CsRbBr2F2 (I4mm), (100) surface, 8.3 Å thick by HSE06 → electron affinity 2.41 eV
InSbSSe2 (P3m1), sheet, number of layers: 1 by r2SCAN+D3(BJ) (remark: doubtful) → electron affinity 4.38 eV
AgBi2Se3Cl (P21/m), (010) surface, 10.2 Å thick by r²SCAN → electron affinity 4.00 eV
diamond cubic elemental tin, (311) surface, 5.9 Å layer with hydrogen surface passivation by PBEsol+D3(BJ) → electron affinity 3.71 eV
KRhSe2 (R-3m), (11-20) surface, 9.6 Å film by HSE06 → electron affinity 3.22 eV
Cd4HgS4Te (Imm2), (010) surface, 8.5 Å film by HSE06 → electron affinity 4.13 eV
In5GaP6 (C2), (100) surface, 12.3 Å film by HSE06 → electron affinity 3.72 eV
ThIrBi (F-43m), (110) surface, 12.0 Å thick by r2SCAN+SOC → electron affinity 3.52 eV
HfTiS4 (C2/m), sheet, 2 layers by HSE06+D3 → electron affinity 5.41 eV
Ca2Ta2O7 (calcium pyrotantalate) (C2/m), (110) surface, 16.3 Å thick by optB86b-vdW → electron affinity 2.56 eV
BiInSe3 (Pnma), (010) surface, 4.1 Å thick by PBEsol → electron affinity 4.46 eV
Eu2H3Br (P-3m1), (11-20) surface, 5.9 Å thick by r²SCAN → electron affinity 1.36 eV